DFT results

## Sb$_{4}$GaAlAs$_{6}$ (P3m1)
GGA-PBEsol results
formation energy: 0.06 eV per atom

## Nb$_{2}$S$_{5}$ (Pbam)
GGA-PBE results
remark: doubtful
hole mass (harmonic mean over directions): 0.599 m_e